{"compound": "Cs2NaGaBr6", "space_group": "Fm-3m", "method": "r2SCAN+D3(BJ)-ATM", "remark": "without LO-TO splitting", "maximum zone-center phonon frequency (no LO-TO splitting) [cm⁻¹]": 182}